{"formula": "MoHfS3Te", "sg": "No. 156", "case": "(0001) in-plane biaxial strain of -0.8%", "xc": "rVV10", "electronic density of states near the Fermi level (within about 0.2 eV) [states/eV per atom]": 0.339, "ΔE vs. the undeformed cell [meV/atom]": 1.704, "direction-averaged in-plane stress σip (positive for tension) [GPa]": -1.569}
{"formula": "BaYF5", "sg": "P4/mmm", "xc": "GGA-PBEsol", "E_form [eV atom⁻¹]": -4.05}
{"formula": "CdInGaSe2Te2", "sg": "C2", "case": "+1.2% uniaxial strain along [001]", "xc": "r²SCAN", "ΔE vs. the undeformed cell [meV/atom]": 0.405, "σ_uniaxial (tensile > 0) [GPa]": 0.347}
{"formula": "orthorhombic lanthanum gallium oxide", "sg": "No. 62", "xc": "GGA-PBEsol", "highest Γ-point phonon frequency of the simulation cell [cm⁻¹]": 681.5}
{"formula": "AgTi2ZrN", "sg": "No. 123", "case": "-1% uniaxial strain parallel to [110]", "xc": "GGA-PBEsol", "computed band-gap energy [eV]": 0.00}
{"formula": "spinel trigermanium tetranitride", "case": "under 10 GPa pressure", "xc": "r²SCAN", "computed Eg^dir [eV]": 2.863}
{"formula": "Ti2Au4Ni2B", "sg": "I4/mmm", "xc": "r²SCAN", "electronic density of states near the Fermi level (within about 0.2 eV) [states/eV per atom]": 0.890, "spin polarization ratio near the Fermi energy [%]": 14.42, "maximum local spin moment [μ_B]": 1.248}
{"formula": "AlMn3Cr2", "sg": "No. 123", "case": "(001) in-plane biaxial strain of -1.5%", "xc": "HSE", "lowest zone-center optical phonon frequency (negative if imaginary) [cm⁻¹]": 165.3}
{"formula": "Zn2Sn3Mg3O8", "sg": "No. 99", "xc": "GGA-PBEsol", "cell volume per atom [Å³ per atom]": 12.5}
{"formula": "Tl2Al2OSe3", "sg": "No. 156", "xc": "r²SCAN", "remark": "without LO-TO splitting", "highest-frequency Γ mode without LO–TO splitting [cm⁻¹]": 434}
{"formula": "Al3B2P3As2", "sg": "R3m", "xc": "OFR2", "computed Eg^dir [eV]": 0.624}
{"formula": "VAu5", "sg": "P2/m", "case": "-0.75% biaxial strain in the (001) plane", "xc": "r²SCAN", "cell volume per atom [Å³ per atom]": 17.2}
{"formula": "C49 HfSi2", "sg": "Cmcm", "case": "at 4 GPa", "xc": "LDA (VWN)", "electronic density of states near the Fermi level (within about 0.2 eV) [states/eV per atom]": 0.233}
{"formula": "Mg3Zn2S5", "sg": "R3m", "xc": "r²SCAN", "density [g cm⁻³]": 2.825, "nearest-neighbor distance averaged over all atoms [Å]": 2.383, "lattice parameter along the a axis [Å]": 3.920, "c lattice constant [Å]": 48.22, "average of the 4 shortest interatomic distances from the Mg site [Å]": 2.429}
{"formula": "Ge2Sn3", "sg": "R3m", "case": "+3% biaxial strain in the (0001) plane", "xc": "LC-ωPBE", "cell volume per atom [Å³ per atom]": 29.3}
{"formula": "Cd3ZnS4", "sg": "P3m1", "xc": "evGW0@r2SCAN", "computed Eg^dir [eV]": 2.436}
{"formula": "AgAlSe2", "sg": "R-3m", "case": "on the lattice of AgAlS2", "xc": "HSE", "computed band-gap energy [eV]": 1.54, "experiment": "unstrained AgAlSe2 (chalcopyrite, I-42d): band gap = 2.55 eV"}
{"formula": "Zn2Mg2La", "sg": "No. 139", "xc": "HSE", "remark": "doubtful: it includes the strain energy of another functional's geometry", "E_form [eV atom⁻¹]": -0.26}
{"formula": "BiSr3Br3", "sg": "No. 221", "xc": "HSE", "computed Eg^dir [eV]": 2.232, "hole effective mass (harmonic mean over directions) [mₑ]": 0.326}
{"formula": "Cu2Ti3", "sg": "No. 139", "xc": "LDA", "E_form [eV atom⁻¹]": -0.09}
{"formula": "Pt2AgAu5", "sg": "I4/mmm", "case": "-3% uniaxial strain along [110]", "xc": "PET-OMAD-S (machine-learned potential)", "lowest zone-center optical phonon frequency (negative if imaginary) [cm⁻¹]": 64.58}
{"formula": "discandium carbide", "sg": "No. 164", "case": "(0001) in-plane biaxial strain of +1%", "xc": "HSE", "remark": "without LO-TO splitting", "highest-frequency Γ mode without LO–TO splitting [cm⁻¹]": 455}
{"formula": "CoNi2Ge3", "sg": "P4/mmm", "xc": "r²SCAN", "density [g cm⁻³]": 8.725, "nearest-neighbor distance averaged over all atoms [Å]": 2.524, "lattice parameter along the a axis [Å]": 2.931, "c lattice constant [Å]": 8.735, "mean first-shell distance ⟨R⟩ for the Ge site [Å]": 2.612}
{"formula": "NbRh2Al3", "sg": "P4/mmm", "xc": "LDA", "electronic density of states near the Fermi level (within about 0.2 eV) [states/eV per atom]": 0.398}
{"formula": "Cd3MgS2Se2", "sg": "No. 160", "xc": "PET-MAD-S 1.6 (machine-learned potential)", "E_form [eV atom⁻¹]": -0.91}
{"formula": "Cr3B4", "sg": "No. 71", "xc": "HSE", "lowest zone-center optical phonon frequency (negative if imaginary) [cm⁻¹]": 182.1}
{"formula": "GaZnY2", "sg": "No. 123", "xc": "r²SCAN", "density [g cm⁻³]": 5.734, "nearest-neighbor distance averaged over all atoms [Å]": 3.085, "lattice parameter along the a axis [Å]": 3.564, "c lattice constant [Å]": 7.135, "average of the 8 shortest interatomic distances from the Zn site [Å]": 3.082}
{"formula": "CuCdSi", "sg": "No. 216", "xc": "SevenNet-l3i5 (machine-learned potential)", "cell volume per atom [Å³ per atom]": 18.2}
{"formula": "NbNaS3", "sg": "No. 148", "xc": "vdW-DF-cx", "computed Eg^dir [eV]": 1.446}
{"formula": "BiAlBa2O6", "sg": "No. 225", "xc": "r2SCAN+rVV10", "remark": "doubtful", "hole effective mass (harmonic mean over directions) [mₑ]": 0.992}
{"formula": "Sn3Si7", "sg": "I-4m2", "case": "-3% uniaxial strain along [110]", "xc": "r²SCAN", "lattice parameter along the a axis [Å]": 4.018, "c lattice constant [Å]": 29.42, "density [g cm⁻³]": 3.868, "nearest-neighbor distance averaged over all atoms [Å]": 2.461, "shortest Sn–neighbor distance in the first coordination shell [Å]": 2.553, "d_max from Sn to its first coordination shell [Å]": 2.736}
{"formula": "RuPtO4", "sg": "Cmmm", "case": "+2.4% biaxial strain in the (001) plane", "xc": "AM05", "cell volume per atom [Å³ per atom]": 10.9}